DFT results

| Formula | Space group | Functional | Mean Hg–neighbor distance (4 nearest neighbors) [Å] |
|---|---|---|---|
| ordered Cd0.2Hg0.4Zn0.4Te | Imm2 | DFT-r2SCAN | 2.836 |
| ordered Zn0.5Hg0.5S | Cm | DFT-r2SCAN | 2.565 |